DFT results

| Formula | Space group | Theory | Average surface energy γ_avg of the Wulff particle [J/m^2] | Area fraction of the dominant facet family in the Wulff shape [%] | Flatness of the Wulff construction | Elongation of the equilibrium crystal shape | Sphericity of the Wulff shape | 5 nm particle formation energy [eV/atom] |
|---|---|---|---|---|---|---|---|---|
| tungsten(IV) telluride | Pmn21, No. 31 | optB86b-vdW | 0.40 | 63 | 3.63 | 1.1 | 0.70 | 0.036 |